1. low-density amorphous structure of InGaZnO4 at 5.53 grams per cubic centimetre, O atom (bonded to 2 In and 2 Zn at 1.89 to 2.38 Å), defect-free quenched configuration #1: DFT-r2SCAN (remark: such values missed their lab check; a learned potential made the glass; the sign means little, as η is near 1) quadrupole coupling C_Q of ¹⁷O -2.09 MHz, field-gradient asymmetry η 0.95